Calculated properties

Formula	Symmetry	Theory	Result
ScMg2HfPd4	R-3m	r2SCAN meta-GGA	scandium 3d occupation number per atom 1.8; occupied Sc 3d band centre relative to EF -2.42 eV; hafnium 5d occupation number per atom 3.0; occupied Hf 5d band centre relative to EF -2.84 eV; palladium 4d occupation number per atom 9.4; occupied Pd 4d band centre relative to EF -3.60 eV
Sn2GeAsP2	Fmm2	r2SCAN meta-GGA	average volume per atom 21.8 Å3/atom
Zn3TeO6	P21/c	r2SCAN meta-GGA	zinc 3d occupation number per atom 9.9; band center ε_3d − E_VBM of occupied Zn states -4.38 eV; tellurium 5s occupation number per atom 0.7; band center ε_5s − E_VBM of occupied Te states -9.81 eV; tellurium 5p occupation number per atom 1.2; band center ε_5p − E_VBM of occupied Te states -5.65 eV
HoCo2B2	I4/mmm	r2SCAN meta-GGA	average net Bader charge per Ho atom 1.68 e; average net Bader charge per Co atom -0.22 e; average net Bader charge per B atom -0.62 e